Within r²SCAN, Zr$_3$W$_2$N$_6$ (R-3m) is found to have an E$_{form}$ of -0.99 eV per atom.